A complex of hafnium-site scandium and an oxygen vacancy defect (Sc$_\text{Hf}$–Vac$_\text{O}$) in monoclinic hafnium(IV) oxide (charge 0, spin 1/2, on the O site with 3 Hf at a mean 2.08 Å, about C1 symmetry, nucleus: Hf with 6 O at 2.03 to 2.22 Å, with the most spin) was studied in DD-PBE0 on HSE06 geometries, where its net unpaired spin inside the atomic Voronoi polyhedron equals 0.286 electrons.